First-principles data

At the r2SCAN+rVV10 with HSE06 band edges level, the hexagonal silicon nitride (11-20)/tetragonal zinc tin arsenide (101) interface shows a valence band offset E_v(Si3N4) − E_v(ZnSnAs2) of -0.94 eV and a conduction band offset E_c(Si3N4) − E_c(ZnSnAs2) of 4.21 eV.
At the r2SCAN+rVV10 with HSE06 band edges level, I-42d CuInSe2(110) on R-3m NaTmS2(10-14) (remark: 4f levels left out) shows a valence band offset E_v(CuInSe2) − E_v(NaTmS2) of 1.39 eV and a conduction band offset E_c(CuInSe2) − E_c(NaTmS2) of -1.03 eV.
According to r2SCAN+rVV10 with HSE06 band edges, the rhombohedral bismuth ferrite (11-20)/cubic gallium nitride (110) interface has a valence band offset E_v(BiFeO3) − E_v(GaN) of -0.56 eV and a conduction band offset E_c(BiFeO3) − E_c(GaN) of -0.18 eV.
According to r2SCAN+rVV10 with HSE06 band edges, the cubic indium arsenide (110)/cubic lutetium oxide (110) interface has a valence band offset E_v(InAs) − E_v(Lu2O3) of 2.57 eV and a conduction band offset E_c(InAs) − E_c(Lu2O3) of -2.86 eV.